r2SCAN meta-GGA run on palmierite-type Sr3V2O8, +3% biaxial strain in the (10-10) plane, other dimensions held finished: strain-induced change in total energy = 16.73 meV per atom, mean in-plane stress (negative in compression) = 5.760 GPa
HISS run on triclinic Ag2InAlS2Se2 [P1] finished: atomic volume = 24.4 Å3/atom